compound; space group; case; method; remark; result
S5SeSn3; P3m1; Sb-for-S substitution (Sb_S) (site 3 of 5), Sb doping level: 5%; PBE+D3(BJ); doubtful; "net spin moment of the cell 0.119 μB; largest spin moment on one atom 0.020 μB"
ZrTi3Si4; Pm; Na substituting for Zr, under -2.4% of biaxial strain in the (100) plane (on the ordered crystal's own axes), 1 in 4; r2SCAN+D3(BJ); -; density of states within about 0.4 eV of the Fermi level 0.396 states/eV per atom
Ga2AlPAs2; I-4m2; -; PET-OMAD-S (machine-learned potential); -; volume 21.9 Å³ per atom
PtAg3; Pm-3m; (111) surface, 9.3 Å film; PET-OMat-S (machine-learned potential); -; surface energy 0.91 J/m²